r2SCANh gives NaSr4GeSe4 (space group P-4) an enthalpy of formation of -1.92 eV per atom.